Simulation summary

Si(111):H (1 H per top Si), etch step (*Si)SiH2Cl → *SiCl + SiH2(g) (SiH2 leaving), A_cell = 1.15 nm²; r2SCAN+rVV10 (remark: the saddle covers only part of the step; the saddle may be that of another motion); change Δp in the outward component of the cell's electric dipole moment from the starting surface to the activated complex: -0.28 e Å; Hirshfeld atomic charge q(Cl) of the reacting atom at the TS: 0.04 e
α-quartz SiO2(0001) with a silanol number of 9.7 OH/nm² (all geminal), etch step (*O)2SiF(OH) + HCl(g) → (*O)2SiClF + H2O(g) (HCl replacing OH), A_cell = 1.44 nm²; r2SCAN+rVV10; dipole moment change Δμz per cell (z pointing out of the surface, after minus before the step, any volatile product removed): -0.02 e Å